Calculated properties

gaseous IrCp(CO)(OH2), name: aqua(carbonyl)(cyclopentadienyl)iridium | binary-encounter-Bethe (BEB) theory on G0W0 levels//ωB97X-D3(BJ) (remark: not checked against measurements) | total electron ionization cross section at 50 eV 25.6 Å² | total electron ionization cross section at 70 eV 26.7 Å² | total electron ionization cross section at 100 eV 26.0 Å² | total electron ionization cross section at 200 eV 20.7 Å² | total electron ionization cross section at 500 eV 12.3 Å² | total electron ionization cross section at 1000 eV 7.45 Å²
IrO₂ [P4₂/mnm], boron hopping between interstitial positions | RPBE on rescaled r2SCAN geometries (remark: not checked against measurements) | migration barrier for 3D diffusion without ZPE correction 2.60 eV | activation energy for three-dimensional migration including r2SCAN zero-point energy 2.57 eV
O vacancy near the interface of SiO2 on Si3N4 (model 2), 4.2 Å into the amorphous SiO2 from interface 1, at a site bonded to 2 Si | r2SCAN (remark: one site in one model; one charge is only metastable; the same calculation in HSE06 missed its lab check) | thermodynamic charge-state transition energy (+2/0) measured from the valence band top of amorphous Si₃N₄ -1.13 eV | thermodynamic charge-state transition energy (+1/0) measured from the valence band top of amorphous Si₃N₄ -2.78 eV
Si, indium-platinum pair (In_Si–Pt_Si), charge 0, spin 1/2, about Cs symmetry, nucleus: Si with 4 Si at 2.36 Å, 7.85 Å from the atom with the most spin, mean of 2 alike | PBEsol on HSE06 geometries | spin-up minus spin-down electron count in the atom's Voronoi cell 0.018 electrons
α-cristobalite SiO₂ (101) with silanol number α_OH = 4.9 nm⁻² (single silanols), C atom (in a molecule with no bond to the surface; bonded to 3 H and O; one of 3 alike) of intact adsorbed Si(nPr)(OMe)3, coverage 0.61 per nm² | r2SCAN ΔSCF on r2SCAN+rVV10 geometries (remark: not checked against measurements) | core-level C 1s binding-energy shift (relative to C bonded to 3 H and O in gaseous Si(nPr)(OMe)3, a mean over 3 such atoms) 0.30 eV | initial-state part of the C 1s shift (relative to C bonded to 3 H and O in gaseous Si(nPr)(OMe)3, a mean over 3 such atoms) 1.10 eV | final-state (screening) part of the C 1s shift (relative to C bonded to 3 H and O in gaseous Si(nPr)(OMe)3, a mean over 3 such atoms) -0.80 eV
hexagonal La2O3 [P-3m1], Co on La's site, net spin 2 μB at charge -2 and 1 μB at charge -3 | r2SCAN (remark: it has rearranged away from the named sites; a real capture probably passes through an excited state; from an extrapolated curve; such barriers missed their lab check, and real ones can be far lower) | Marcus barrier height for electron trapping at the defect with charge -2 0.19 eV
Mg on Ga's site with added H near the interface of amorphous Al2O3 on β-Ga2O3(-201), 2.2 Å into the β-Ga2O3 from interface 1 | r2SCAN (remark: one site in one model; its depth differs with its charge; this method missed its lab check) | r(O-H) at charge 0 0.975 Å | ω_e of the O-H stretch, charge state 0 3521 cm⁻¹ | anharmonic ν̃(O–H) stretch, charge state 0 3283 cm⁻¹ | harmonic O–²H stretching frequency, charge state 0 2563 cm⁻¹ | anharmonic fundamental O–²H stretch wavenumber, charge state 0 2437 cm⁻¹
Si(001) with an overlayer of HfO₂, O atom (bonded to 2 Si at 1.66 to 1.67 Å with an angle of 142°; 1.7 Å from the defect's centre; 0.1 Å into the amorphous HfO2 from the interface) at a Si dangling bond (backed by two Si and one O) (charge 0; spin moment 1 μB; 0.5 Å into the Si from the interface) in a stack | HSE06 ΔSCF (remark: atoms' shifts narrowly missed their lab check; one small model of the interface; the mean of any spin-split line) | O 1s core-level shift relative to the same atom in the defect-free structure -0.07 eV